DFT results

formula & space group & method & remark & mixing enthalpy with respect to C2/m Sn$_{2}$Sb$_{3}$O$_{10}$ and C2/m Ge$_{2}$Sb$_{3}$O$_{10}$ [meV per atom] \\
\hline
SnGeSb$_{3}$O$_{10}$ & C2, monoclinic & OFR2 & doubtful: it includes the strain energy of another functional's geometry & -0.609 \\